First-principles data

formula, symmetry, system, functional, maximum host-atom displacement [Å]
Cu8Pt, I4/mmm, "neutral nitrogen interstitial (N(i)), 27-atom cell", r²SCAN, 0.121